Simulation summary

amorphous In-Ga oxide (In:Ga = 1:5), H atom (neighbours Ga at 1.52 Å (which has 3 O); nearest O at 2.38 and 2.65 Å; H at 2.13 Å) at an O vacancy holding two H (charge 0; as two H on metals; the missing O was bonded to 3 Ga; nearest metals Ga at 1.9 Å, Ga at 1.9 Å, Ga at 2.1 Å, Ga at 3.1 Å and Ga at 3.6 Å) / r2SCAN meta-GGA (remark: such values missed their lab check, which had only other elements; a learned potential made the glass) / ²H QCC (C_Q) 0.088 MHz / asymmetry ηQ of the quadrupole coupling tensor 0.10
gallium(III) arsenide, Ga_As center, μ_tot(q = -1) = 1 μB, μ_tot(q = -2) = 0 μB / HISS (remark: such values missed their lab check) / Franck–Condon relaxation energy in charge state -1 after a vertical transition from charge state -2 0.25 eV / Huang–Rhys S of the final charge state -1 after a vertical transition at the geometry of charge state -2 13 / effective phonon energy ħΩ in charge state -1, along the -1/-2 configuration coordinate 18 meV / Franck–Condon relaxation energy in charge state -2 after a vertical transition from charge state -1 0.31 eV / Huang–Rhys S of the final charge state -2 after a vertical transition at the geometry of charge state -1 14 / effective phonon energy ħΩ in charge state -2, along the -1/-2 configuration coordinate 22 meV
indium(III) phosphide, V_P–Be_In, charge state 0, Cs symmetry / HSE06 at r2SCAN's lattice / average Be–P bond length (3 bonds of the defect Be, 64-site supercell, single k-point) 2.172 Å
Ru (P63/mmc), ordered alloy with Al on 1 of 16 Ru sites, neutral Ru15Al cell of symmetry P-6m2, in tension along [0001], other stresses relaxed / r2SCAN meta-GGA (remark: run without spin, though a magnetic state lies lower at the highest stress) / true stress σ at a tensile strain of 15% 33.4 GPa / true stress σ at a tensile strain of 17.5% 31.7 GPa
O2 on clean Re(0001), 0.95 intact molecules per nm² / vdW-DF2 (remark: at best metastable, as a reacted form is lower in r2SCAN+rVV10) / shortest bond from adsorbate O to surface Re 1.83 Å
cleavage of hydrogen from surface-bound NH3, with NH2 and H both staying adsorbed, on NiAl(100) terminated by aluminum / harmonic transition-state theory on RPBE//rev-vdW-DF2 / log10 of the forward rate constant in s⁻¹ at 200 °C 4.8 / log10 of the forward rate constant in s⁻¹ at 300 °C 6.2 / log10 of the forward rate constant in s⁻¹ at 400 °C 7.1 / log10(k_rev/s⁻¹) at 300 °C, per site at unit coverages -1.6 / log10 of the reaction probability per gas-surface collision at 300 °C -1.9
O out-diffusion at the stepped Ir(211) surface, O coverage 15.1 atoms/nm² (11 per cell), most weakly bound atom moving from its most stable subsurface site (depth ≤ 2.15 Å) to its most stable surface site, the rest staying adsorbed / RPBE on rescaled rev-vdW-DF2 geometries (remark: not checked against measurements) / overall energy barrier without zero-point correction 2.40 eV
m-zirconium dioxide, Cr_Zr center, charge -1, spin 3/2, about C1 symmetry, nucleus: Zr with 7 O at 2.05 to 2.31 Å, 3.3 Å from the atom with the most spin / DD-PBE0 on HSE06 geometries (remark: hardly checked against measurements for such a metal; the isotropic part lacks core polarization) / ⁹¹Zr anisotropic hyperfine coupling constant b (A∥ = a + 2b) -0.33 MHz
pristine W(110), one impact of a neutral 25 eV Xe atom, incident perpendicular to a 0 K slab, targeted 0.1 Å from the uppermost W atom, undeflected path passing 0.10 Å from a top W atom and 1.48 Å from one 2.1 Å below the top / r2SCAN molecular dynamics (remark: one trajectory, not a mean) / kinetic energy of the reflected xenon atom 2.55 eV / ratio of outgoing to incoming kinetic energy for scattered xenon 10.2 % / θf (scattered Xe, from normal) 14 deg / angle between the incoming and outgoing velocity vectors of the reflected xenon 166 deg
scandium trialuminide (Pm-3m, No. 221), copper atoms randomly occupying aluminum lattice sites, defect-to-lattice-site ratio 12.0:100, corresponding to 16% of the aluminum positions / DFT (PBEsol) / electronic density of states at the Fermi energy, N(EF) 0.35 states/(eV atom)
gaseous Zr(NMe2)2(SMe), name: bis(dimethylamido)(methanethiolato)zirconium / ωB97M-V//ωB97X-D3(BJ) (remark: not checked against measurements; a ground state's spin is unsure) / adiabatic electron affinity (AEA) 0.25 eV
the gas-phase oxidative addition CoH(PF3)3 + SiH4 → CoH2(SiH3)(PF3)3 / ωB97X-D3(BJ) / internuclear distance R(Si-H) of the ruptured bond in the reaction product 2.16 Å / BO_Mayer(Si–H) of the broken bond in the product 0.17 / length of the newly formed Co–Si bond in the product 2.25 Å / Co–Si Mayer bond order in the product (new bond) 0.73 / length of the newly formed Co–H bond in the product 1.47 Å / Co–H Mayer bond order in the product (new bond) 0.65
wz-AlN with Hf and compensating vacancies on 6.25% and 2.08% of the cation lattice sites, respectively, (0001) thin film, +3% epitaxial strain, one Al44Hf3N48 SQS supercell, lowest unconstrained path found for ferroelectric switching of 48 f.u. / r2SCAN+rVV10 (remark: not checked against measurements) / polarization switching barrier 66.3 meV per formula unit
2H-MoSe2 (space group P63/mmc) doped with 2.0×10²¹ cm⁻³ tellurium occupying 6.25% of the selenium sites, non-SOC calculation, bulk layered phase, ordered array of charge-neutral dopants, undoped lattice constants from r2SCAN+rVV10 / r2SCAN on r2SCAN+rVV10 geometries (remark: the same calculation in HSE06 missed its lab check) / computed dopant-induced band-gap change ΔEg between host-derived band edges -0.051 eV
bare anatase TiO2(101), ordered monolayer of the thiol C6HF5S (R-SH → RS* + H*, R = pentafluorophenyl, H* on a surface anion), 2.58 molecules per nm², 1 per cell / r2SCAN+rVV10 on rev-vdW-DF2 geometries (remark: this kind of calculation missed its lab check; such changes were mostly too negative) / ΔWF upon coating (vacuum-level offset, band bending not included) 0.42 eV
a free-standing (101) film of 6 cation layers cut from rutile (P42/mnm) GeO2, 2×1 cell, with 2 × (O replaced by 2 F) on each face per 46 Å² cell / one-shot HSE06 on r2SCAN+rVV10 orbitals and geometries (remark: not checked against measurements; the k-mesh can miss a band edge) / ionisation potential averaged over the two faces 9.80 eV / mean of the top- and bottom-surface EAs 6.45 eV / computed Eg (counting any surface states) 3.36 eV
bixbyite In2O3 (Ia-3), Mo on In's site next to a vacancy of In, charge +1, spin 1/2, on the In site with 6 O at a mean 2.18 Å and the In site with 6 O at a mean 2.19 Å, about C1 symmetry, nucleus: In with 6 O at 2.15 to 2.20 Å, 4.51 Å from the atom with the most spin / PBEsol on HSE06 geometries (remark: this charge is never the stable one; the isotropic part lacks core polarization) / indium-115 isotropic HFC constant -40.1 MHz / anisotropic ¹¹⁵In hyperfine interaction constant b (A∥ = a + 2b) 1.91 MHz
α-In2Se3-type monolayer Al2S2Se (S-Al-S-Al-Se, bottom to top), the polar form is the one with its fourfold metal below, in a form with sixfold metals and the middle anion off-centre, on its own relaxed lattice / DFT-LDA (remark: not checked against measurements) / relative energy with respect to the polar structure 47.55 meV per 5-atom cell
amorphous In-Ga-Zn-O (In:Ga:Zn = 4:2:3), H atom (neighbours Ga at 1.68 Å (which has 2 O), Zn at 1.91 Å (4 O); nearest O at 2.64 and 2.94 Å) at an O vacancy holding one H (charge 0; as H on metal; the missing O was bonded to 1 In, 1 Ga and 1 Zn; nearest metals Ga at 2.1 Å, Zn at 2.2 Å, In at 2.5 Å, Zn at 3.0 Å and Zn at 3.5 Å) / r2SCAN meta-GGA (remark: not checked against measurements; a learned potential made the glass; it may ionize in a larger cell; this form is never the stable one in HSE06) / isotropic hyperfine constant A_iso of ¹H 98 MHz / weakest principal hyperfine coupling to the hydrogen-1 nucleus 94.0 MHz / intermediate-magnitude principal value of the ¹H hyperfine tensor 96.0 MHz / ¹H hyperfine coupling tensor principal component (largest in magnitude) 104 MHz
amorphous In-Ga-Zn oxide (In:Ga:Zn = 2:1:2), O atom (bonded to 3 In and 1 Zn; 3.47 Å from the defect) at an O vacancy (charge 0; the missing O was bonded to 1 Ga and 3 Zn; nearest metals Zn at 1.2 Å, Ga at 1.9 Å, Zn at 2.3 Å, Zn at 2.6 Å and Zn at 3.6 Å) / r2SCAN meta-GGA (remark: not checked against measurements; a learned potential made the glass; with the core hole its sign may differ) / initial-state ΔBE(O 1s) vs. the O mean in the defect-free film 0.60 eV / initial-state O 1s core-level shift (CLS) from the same atom's binding energy in the pristine structure 0.14 eV
interstitial H atom near the interface of a GeO2 layer on Ge(001), 0.3 Å from interface 2 in a-GeO2, bonded to 1 O for q = +1 and to 1 Ge for q = -1 / HSE06 hybrid DFT (remark: one site in one model; its rebonding leaves an atom further out short of a bond; this method missed its lab check) / effective correlation energy U_eff at charge state 0 -1.22 eV
aluminum nitride (P6_3mc, No. 186), substitutional Ti on the Al site at a mixed-type threading dislocation with b = a + c, b = (1/3)⟨11-23⟩, u = [0001], gliding on (1-100), lowest-energy core of those found, linear defect density 1/(10.0 Å) / r2SCAN meta-GGA (remark: this method missed its lab check in Si; may not be converged with the cell's size) / segregation energy to the dislocation for charge state +1, sign chosen so that positive means attraction 1.07 eV / segregation energy to the dislocation for charge state 0, sign chosen so that positive means attraction 1.66 eV / segregation energy to the dislocation for charge state -1, sign chosen so that positive means attraction 2.94 eV
monoclinic gallium(III) oxide, Hg_Ga center, charge +1, spin 1, on the Ga site with 6 O at a mean 2.00 Å, about Cs symmetry, nucleus: O with 3 Ga at 1.89 to 2.13 Å and 1 Hg at 2.14 Å, 2.14 Å from the atom with the most spin / r2SCAN on HSE06 geometries / quadrupolar coupling constant χ of oxygen-17 -4.02 MHz / local spin population from Voronoi analysis 0.252 electrons
amorphous In-Ga-Zn-O (In:Ga:Zn = 10:1:1), O atom (neighbours Zn at 2.03 Å (which has 5 O), In at 2.11 Å (5 O), In at 2.16 Å (6 O), In at 2.28 Å (7 O)), pristine, quenched model 6, 1 eV broadening, energies calibrated against the measured ZnO peak / r2SCAN with a full core hole (remark: not checked against measurements; a learned potential made the glass) / O K-edge absorption cross section at the 1st of 3 peaks 0.82 Mb / σ_peak (O K-edge, 2nd of 3 peaks) 0.83 Mb / O K-edge XANES peak cross-section (peak 3 of 3) 0.48 Mb